revTPSS run on tetragonal Be2Hg2MgTe5 [I-4m2, tetragonal] finished: hole mass (harmonic mean over directions) = 0.230 m_e
MS2 run on α-cristobalite SiO2 [P41212, tetragonal] finished: hole mass (harmonic mean over directions) = 1.966 m_e
DFT-r2SCAN run on monoclinic ordered Cs2Zn0.5Cd0.5SbH [Pm, monoclinic], +0.5% strain applied along the [001] axis (remark: doubtful) finished: hole mass (harmonic mean over directions) = 0.406 m_e
r²SCAN+rVV10 run on trigonal Sn2FeC6P6 [P-31m, trigonal] (remark: doubtful) finished: hole mass (harmonic mean over directions) = 0.355 m_e